Computed values

## free-standing (110) slab of polar orthorhombic (Pca21) HfO2 with 8 cation layers, top and bottom surfaces each with 4 adsorbed H2O per 36 Å² cell, polar direction c
r²SCAN+rVV10 results
remark: not checked against measurements
surface relaxation of the metal-layer spacing d_1,2 compared with the bulk crystal (first layer outermost, mean of both surfaces): 1.4 %
surface relaxation of the metal-layer spacing d_2,3 compared with the bulk crystal (first layer outermost, mean of both surfaces): -1.1 %
surface relaxation of the metal-layer spacing d_3,4 compared with the bulk crystal (first layer outermost, mean of both surfaces): 1.3 %
surface relaxation of the metal-layer spacing d_4,5 compared with the bulk crystal (first layer outermost, mean of both surfaces): -0.7 %

## freestanding (110)-oriented rutile TiO2 (P42/mnm) film 4 cation layers thick, 2×1 slab, coverage of 4 HF per 38 Å² on each face
r²SCAN+rVV10 results
remark: not checked against measurements
surface relaxation of the metal-layer spacing d_1,2 compared with the bulk crystal (first layer outermost, mean of both surfaces): 1.2 %
surface relaxation of the metal-layer spacing d_2,3 compared with the bulk crystal (first layer outermost, mean of both surfaces): -0.3 %

## free-standing (101) slab of polar orthorhombic (Pca21) ZrO2 with 8 cation layers, polar c axis, 1×2 supercell, 1 OH⁻ adsorbed on the positive surface and as many H⁺ on the negative surface per 74 Å² cell
r²SCAN+rVV10 results
remark: not checked against measurements
relative change in interlayer spacing from the bulk value for cation layers 1 and 2 (layer 1 at the positive face of the polarisation): -16.0 %
relative change in interlayer spacing from the bulk value for cation layers 2 and 3 (layer 1 at the positive face of the polarisation): 7.0 %
relative change in interlayer spacing from the bulk value for cation layers 3 and 4 (layer 1 at the positive face of the polarisation): -0.3 %
relative change in interlayer spacing from the bulk value for cation layers 4 and 5 (layer 1 at the positive face of the polarisation): 0.5 %
relative change in interlayer spacing from the bulk value for cation layers 5 and 6 (layer 1 at the positive face of the polarisation): -0.1 %
relative change in interlayer spacing from the bulk value for cation layers 6 and 7 (layer 1 at the positive face of the polarisation): 5.9 %

## free-standing (010) slab of polar orthorhombic (Pca21) Hf0.5Zr0.5O2 with 6 cation layers, polar axis c, Hf and Zr in alternate planes, in-plane lattice relaxed, with areas as cut, bare
r²SCAN+rVV10 results
remark: this method missed its lab check
surface relaxation of the metal-layer spacing d_1,2 compared with the bulk crystal (first layer outermost, mean of both surfaces): -3.5 %
surface relaxation of the metal-layer spacing d_2,3 compared with the bulk crystal (first layer outermost, mean of both surfaces): 0.2 %
surface relaxation of the metal-layer spacing d_3,4 compared with the bulk crystal (first layer outermost, mean of both surfaces): -0.8 %

## free-standing (11-20)-cut membrane of corundum-structured Al2O3 (R-3c) comprising 2 cationic layers, hkl relative to a 4.8 Å × 4.8 Å × 13.0 Å cell, unpassivated
r²SCAN+rVV10 results
remark: this method missed its lab check; it may have no barrier to the lower form; only metastable
surface relaxation of the metal-layer spacing d_1,2 compared with the bulk crystal (first layer outermost, mean of both surfaces): -2.6 %